Computed values

[Sc(C$_5$H$_7$O$_2$)(OH)(H$_2$O)$_3$]⁺ in aqueous solution, octahedral, singlet, ligand bound by 2 carbonyl O; ligand, in any protonation state: acetylacetonate
functional: B3LYP-D4/C-PCM with no outer waters
bond length from Sc to the ligand's carbonyl O: 2.075 Å
bond length from Sc to hydroxide: 1.934 Å
shortest bond length from Sc to water: 2.215 Å
longest bond length from Sc to water: 2.253 Å